Within LDA, an ordered Cd0.5Hg0.5S(100) slab in Pna21, no. 33 (14.3-Å-thick slab) (remark: doubtful: it includes the strain energy of another functional's geometry) is found to have a surface energy of 0.44 J/m².
Within HSE06, Pt substituting for Cu in Nb4CuSi in P4/mcc (1 in 4) is found to have a density of states within about 0.4 eV of the Fermi level of 0.650 states/eV per atom.
Within r²SCAN, a thin (11-20)-oriented layer of RbPdF6 (approximately 8 Å thick, indexed in the ordered unit cell, with Br on the outermost F sites) is found to have a work function of 6.38 eV.
Within r²SCAN, a FeCo6Ga5(010) slab in Cmmm, no. 65 (6.0-Å-thick slab) (remark: doubtful: it includes the strain energy of another functional's geometry) is found to have a surface energy of 1.52 J/m².
The (100) surface of Y3Ir in Pnma (7.2 Å film) was studied in HSE06, where its density of states within about 0.2 eV of the Fermi level equals 0.994 states/eV per atom.
Within PBEsol0, Br substituting for Se in RuAsSe in P21/c (1 in 12) is found to have a computed widest gap near the Fermi level of 1.408 eV, a computed gap between filled and empty levels of 1.408 eV, a net spin moment of the cell of 1 μB and a largest spin moment on one atom of 0.378 μB.
Al5PSbAs3 in Cm, no. 8 was studied in GGA-PBEsol (remark: doubtful), where its static dielectric constant equals 11.9.
Within GW (G0W0 from r2SCAN), a SrCaSi(110) slab in F-43m, no. 216 (5.2-Å-thick slab) is found to have a computed band gap of 1.16 eV.
SrAsO3 in C2/m, no. 12 was studied in GGA-PBEsol (remark: doubtful), where its electron effective mass equals 0.27 electron masses.
a VCu3O6(110) slab in Cmc21, no. 36 (13.2-Å-thick slab) was studied in r²SCAN (remark: doubtful: two programs disagree under PBEsol), where its magnetic moment equals 0.20 μB per atom.
BaMgLaBiO5 in Imm2, no. 44 was studied in WC, where its computed band gap equals 2.45 eV.
A Li atom occupying a Mg lattice site in magnesium zirconate (MgZrO3) in R-3, no. 148 (substitution level 1/8) was studied in r²SCAN, where its lattice constant a equals 5.347 Å, its lattice constant c equals 14.11 Å, its mean distance from the doped site to its 6 nearest neighbours equals 2.229 Å and its change in volume per atom equals 0.342 %.
A neutral Zr interstitial in Zr4O in R-3 (30-atom cell) was studied in HSE06, where its density of states within about 0.4 eV of the Fermi level equals 0.476 states/eV per atom.
Within HSE06, PtCu5 in P4/mmm, no. 123 is found to have a volume of 12.6 Å³ per atom.
An ultrathin sheet of BiSb3Se4Te2 in Cm, no. 8 (2 layers thick) was studied in r2SCAN+D3(BJ) (remark: doubtful), where its ionization energy equals 5.54 eV.
a NiSnSb2(11-20) slab in P3m1, no. 156 (6.1-Å-thick slab) was studied in GGA-PBEsol, where its mean distance to the nearest neighbour equals 2.566 Å, its distance between the film's outermost nuclei equals 4.971 Å and its shortest distance between two atoms equals 2.397 Å.